| formula | symmetry | case | theory | remark | result |
|---|---|---|---|---|---|
| ordered CoGa<sub>0.5</sub>Al<sub>0.5</sub> | - | film, in (110) orientation,, ~8 Å thick | DFT-PBEsol | - | density of states within about 0.2 eV of the Fermi level 0.748 states/eV per atom |
| ZrTaIr<sub>2</sub>Si<sub>2</sub> | Pmn2<sub>1</sub> | (100) slab, 7.8 Å thick film | PW91 | - | density of states within about 0.2 eV of the Fermi level 0.700 states/eV per atom |
| Rh<sub>2</sub>CoNi<sub>2</sub>Al<sub>5</sub> | C2/m | (100) slab, 11.7 Å thick film | PW91 | - | density of states within about 0.2 eV of the Fermi level 0.469 states/eV per atom |
| SrZn2N2 | P2/m | (110) surface, 7.6 Å film | vdW-DF | - | density of states within about 0.2 eV of the Fermi level 0.154 states/eV per atom |
| Mo | Im-3m | (110) surface, 4.5 Å film | DFT-PBE | - | density of states within about 0.2 eV of the Fermi level 1.005 states/eV per atom |
| Zr<sub>2</sub>VN<sub>3</sub> | P-3m1 | - | DFT-PBEsol | doubtful | density of states within about 0.2 eV of the Fermi level 0.500 states/eV per atom; shear modulus (Hill average) 157.0 GPa; Young's modulus (Hill average) 396.4 GPa; elastic constant C11 463.0 GPa; elastic constant C12 153.0 GPa; elastic constant C13 207.1 GPa |
| ordered TaW<sub>0.5</sub>Mo<sub>1.5</sub> | Amm2 | (010) slab, 9.2 Å thick film | DFT-PBE | doubtful | density of states within about 0.2 eV of the Fermi level 0.738 states/eV per atom |
| PtPdSi | I-4m2 | (100) slab, 8.1 Å thick film | DFT-r2SCAN | - | density of states within about 0.2 eV of the Fermi level 0.391 states/eV per atom |
| bismuth-I | - | (0001) slab, 15.5 Å thick film | WC | doubtful | density of states within about 0.2 eV of the Fermi level 0.133 states/eV per atom |
| ordered Ge<sub>0.5</sub>SiSn<sub>0.5</sub>C | Imm2 | (100) slab, 9.3 Å thick film | DFT-PBEsol | - | density of states within about 0.2 eV of the Fermi level 0.239 states/eV per atom |
| LiAg2Cd | Fm-3m | - | DFT-r2SCAN | - | density of states within about 0.2 eV of the Fermi level 0.287 states/eV per atom; mean Fermi velocity 12.34 10⁵ m/s |
| TaWMo | Fmm2 | (010) slab, 4.5 Å thick film | DFT-PBE | - | density of states within about 0.2 eV of the Fermi level 1.116 states/eV per atom |
| tetragonal tungsten disilicide | I4/mmm | (001) slab, 7.9 Å thick film | DFT-PBE | - | density of states within about 0.2 eV of the Fermi level 0.626 states/eV per atom |
| HfPtGe<sub>2</sub> | Pmn2<sub>1</sub> | (010) slab, 11.7 Å thick film | DFT (LDA) | - | density of states within about 0.2 eV of the Fermi level 0.558 states/eV per atom |
| indium | - | film, in (001) orientation,, thickness ~7 Å, Al replacing the outermost In atoms | optB86b-vdW | doubtful | density of states within about 0.2 eV of the Fermi level 0.708 states/eV per atom |
| IrSn<sub>2</sub> | Fm-3m | (110) slab, 11.2 Å thick film | DFT (LDA) | doubtful | density of states within about 0.2 eV of the Fermi level 0.531 states/eV per atom |